Task: estimate the r²SCAN-D4/SMD//B3LYP-D4 result for the aqueous cleavage of the Sc-O bond of ScCl2(H2O)-OSc(OH)2(H2O) (a cluster model of Sc2O3) by H2O2 (keeping its O-O bond) (3 further explicit waters, etchant at 1 mol/L, an alternative to the lowest path found, a path on which the metal first binds the new group) (remark: this method missed its lab check; the metal has fewer neighbors than in many solids, so may react far more easily than its film; the metal may hold too few waters; ωB97M-V's barriers on metals are below measured ones; forms with a further bridge, which can be much lower, were left out).
Answer: Gibbs energy of activation at 25 °C taken as the largest increase from the reactants or any preceding minimum 41.6 kJ/mol

Q: What does r²SCAN-D4/SMD//B3LYP-D4 give for the aqueous cleavage of the Si-N bond of SiF3-N(SiH3)2 (a cluster model of silicon nitride) by OH⁻ (1 further explicit water, etchant at 1 mol/L, associative path) (remark: this method missed its lab check; with so few waters the barrier may be far off; ωB97M-V's Si-N barriers are far below those from measured etch rates)?
A: The Gibbs energy of activation at 25 °C taken as the largest increase from the reactants or any preceding minimum is 80.8 kJ/mol and the per-bond log10 TST rate (rate in s⁻¹) for 1 M etchant at T = 25 °C is -1.4.

Q: What does ωB97M-V/SMD//B3LYP-D4 give for the aqueous cleavage of the Al-N bond of Al(OH)F(H2O)-NHAl(OH)2(H2O) (a cluster model of AlN) by water (3 further explicit waters, in pure water, hydrolysis) (remark: this method missed its lab check; the metal has fewer neighbors than in many solids, so may react far more easily than its film; the metal may hold too few waters; ωB97M-V's barriers on metals are below measured ones; forms with a further bridge, which can be much lower, were left out)?
A: The Gibbs energy of activation at 25 °C taken as the largest increase from the reactants or any preceding minimum is 53.4 kJ/mol and the log10 of the pseudo-first-order Eyring rate constant per bond in s⁻¹ at 25 °C in pure water is 3.4.

Task: estimate the PBE0-D3(BJ)/SMD//B3LYP-D4 result for the Si(OH)$_3$-C$_2$H$_5$ cluster (modelling a low-k film, as deposited or after a plasma) undergoing Si-C bond cleavage by HF$_2$⁻ in water (3 extra explicit water molecules, etchant 1 M, non-lowest alternative pathway, dissociative route) (remark: this method missed its lab check; rough, as a constrained structure stands in for a saddle).
Answer: Gibbs energy of activation at 25 °C taken as the largest increase from the reactants or any preceding minimum 173.7 kJ/mol

Q: What does ωB97M-V/C-PCM//B3LYP-D4 give for the aqueous cleavage of the B-O bond of BF2-OSi(OH)3 (a cluster model of borosilicate glass) by HO2⁻ (keeping its O-O bond) (with 3 extra explicit water molecules and 1 M etchant, via an associative route) (remark: this method missed its lab check; rough, as its top isn't a saddle)?
A: The Gibbs energy of activation at 25 °C taken as the largest increase from the reactants or any preceding minimum is 113.4 kJ/mol and the per-bond log10 TST rate (rate in s⁻¹) for 1 M etchant at T = 25 °C is -7.1.

Q: What does r²SCAN-D4/SMD//B3LYP-D4 give for Si–Si bond cleavage in the silicon cluster model SiH$_3$-SiH$_3$ by OH⁻ in aqueous solution (with 6 extra explicit water molecules and 1 M etchant, via an associative route) (remark: this method missed its lab check)?
A: The Gibbs energy of activation at 25 °C taken as the largest increase from the reactants or any preceding minimum is 53.1 kJ/mol and the per-bond log10 TST rate (rate in s⁻¹) for 1 M etchant at T = 25 °C is 3.5.

Task: estimate the DLPNO-CCSD(T)/CBS//B3LYP-D4 plus ωB97M-V/SMD solvation result for the aqueous-phase hydrolysis of the Ge-Si linkage by water in the GeH$_2$F-SiH$_3$ cluster representing SiGe (alt. to lowest path found, associative mechanism, pure H₂O, 3 additional explicit H₂O) (remark: this method missed its lab check; rough, as a constrained structure stands in for a saddle; ωB97M-V's barriers for Ge and SiGe are far above those from measured etch rates).
Answer: Gibbs energy of activation at 25 °C taken as the largest increase from the reactants or any preceding minimum 183.8 kJ/mol

Q: What does ωB97M-V/SMD//B3LYP-D4 give for the aqueous cleavage of the Si-N bond of Si(SiH3)2(NH2)-NHSiH3 (a cluster model of silicon-rich nitride) by water (3 further explicit waters, in pure water, associative path) (remark: this method missed its lab check; ωB97M-V's Si-N barriers are far below those from measured etch rates)?
A: The Gibbs energy of activation at 25 °C taken as the largest increase from the reactants or any preceding minimum is 77.8 kJ/mol and the log10 of the pseudo-first-order Eyring rate constant per bond in s⁻¹ at 25 °C in pure water is -0.8.

Q: What does ωB97M-V/C-PCM//B3LYP-D4 give for the aqueous cleavage of the Si-N bond of Si(NH2)2(OH)-NHSiH3 (a cluster model of silicon nitride) by HF with acetic acid (3 further explicit waters, etchant at 1 mol/L, its parts already together, an alternative to the lowest path found, associative path) (remark: this method missed its lab check; ωB97M-V's Si-N barriers are far below those from measured etch rates)?
A: The Gibbs energy of activation at 25 °C taken as the largest increase from the reactants or any preceding minimum is 59.6 kJ/mol.

Task: estimate the PBE0-D3(BJ)/SMD//B3LYP-D4 result for the wet-etch step in which HCl in water breaks the In-N bond of the InN cluster model In(OH)$_2$(H$_2$O)-NHIn(OH)$_2$(H$_2$O) (microsolvated by 3 additional H2O, c(preassociated etchant) = 1 mol/L, entering ligand first adds to the metal center) (remark: this method missed its lab check; the metal has fewer neighbors than in many solids, so may react far more easily than its film; the metal may hold too few waters; ωB97M-V's barriers on metals are below measured ones; forms with a further bridge, which can be much lower, were left out).
Answer: Gibbs energy of activation at 25 °C taken as the largest increase from the reactants or any preceding minimum 54.9 kJ/mol and log10 k (Eyring, per bond, k in s⁻¹, 25 °C, 1 M preassociated etchant) 3.2

Q: What does LC-ωPBE-D3(BJ)/SMD//B3LYP-D4 give for the rupture of the Si–N linkage upon H$_2$F$_3$⁻ attack on Si(NH$_2$)$_2$(OH)–NH$_2$ (a molecular model of silicon nitride) in aqueous media (3 additional explicit water molecules, 1 M etchant, associative pathway, not the lowest path found) (remark: this method missed its lab check; ωB97M-V's Si-N barriers are far below those from measured etch rates)?
A: The Gibbs energy of activation at 25 °C taken as the largest increase from the reactants or any preceding minimum is 36.7 kJ/mol.

Q: What does ωB97M-V/SMD//B3LYP-D4 give for HF$_2$⁻-induced splitting of GaCl$_2$(H$_2$O)-NHGa(OH)$_2$(H$_2$O) (GaN model cluster) at its Ga–N bond under aqueous conditions (plus 3 explicit H2O, etchant conc. 1 M, route beginning with attachment of the incoming group to the metal) (remark: this method missed its lab check; the metal has fewer neighbors than in many solids, so may react far more easily than its film; the metal may hold too few waters; ωB97M-V's barriers on metals are below measured ones; forms with a further bridge, which can be much lower, were left out)?
A: The Gibbs energy of activation at 25 °C taken as the largest increase from the reactants or any preceding minimum is 51.4 kJ/mol and the per-bond log10 TST rate (rate in s⁻¹) for 1 M etchant at T = 25 °C is 3.8.

Task: estimate the PBE0-D3(BJ)/SMD//B3LYP-D4 result for the wet-etch step in which HF in water breaks the In-N bond of the InN cluster model In(OH)F(H$_2$O)-NHIn(OH)$_2$(H$_2$O) (plus 3 explicit H2O, etchant conc. 1 M, route beginning with attachment of the incoming group to the metal) (remark: this method missed its lab check; the metal has fewer neighbors than in many solids, so may react far more easily than its film; the metal may hold too few waters; ωB97M-V's barriers on metals are below measured ones; forms with a further bridge, which can be much lower, were left out).
Answer: Gibbs energy of activation at 25 °C taken as the largest increase from the reactants or any preceding minimum 62.1 kJ/mol and per-bond log10 TST rate (rate in s⁻¹) for 1 M etchant at T = 25 °C 1.9

Q: What does ωB97M-V/SMD//B3LYP-D4 give for the wet-etch step in which HF in water breaks the Al-N bond of the AlN cluster model Al(OH)F(H$_2$O)-NHAl(OH)$_2$(H$_2$O) (plus 3 explicit H2O, etchant conc. 1 M, route beginning with attachment of the incoming group to the metal) (remark: this method missed its lab check; the metal has fewer neighbors than in many solids, so may react far more easily than its film; the metal may hold too few waters; ωB97M-V's barriers on metals are below measured ones; forms with a further bridge, which can be much lower, were left out)?
A: The Gibbs energy of activation at 25 °C taken as the largest increase from the reactants or any preceding minimum is 57.5 kJ/mol and the per-bond log10 TST rate (rate in s⁻¹) for 1 M etchant at T = 25 °C is 2.7.

Q: What does ωB97M-V/SMD//B3LYP-D4 give for the oxidation of the Si–H bond in the silicon cluster model Si(SiH$_3$)(OH)$_2$–H by ClO⁻ in aqueous solution (3 additional explicit water molecules, 1 M etchant, stepwise oxidation) (remark: this method missed its lab check; only the oxidant's O transfer was searched, and its Cl transfer may be much faster)?
A: The Gibbs energy of activation at 25 °C taken as the largest increase from the reactants or any preceding minimum is 67.0 kJ/mol, the per-bond log10 TST rate (rate in s⁻¹) for 1 M etchant at T = 25 °C is 1.1 and the per-bond log_10(k$_{TST}$/L mol⁻¹ s⁻¹) at 25 °C in the dilute limit is 1.1.

Q: What does ωB97M-V/SMD//B3LYP-D4 give for the aqueous cleavage of the Si-Sb bond of SiH2(OH)-SbH2 (a cluster model of antimony-doped silicon) by OH⁻ with N(CH3)4⁺ (with 3 extra waters treated explicitly, 1 mol L⁻¹ preassembled etchant, via an associative path other than the lowest path identified) (remark: this method missed its lab check)?
A: The Gibbs energy of activation at 25 °C taken as the largest increase from the reactants or any preceding minimum is 60.2 kJ/mol.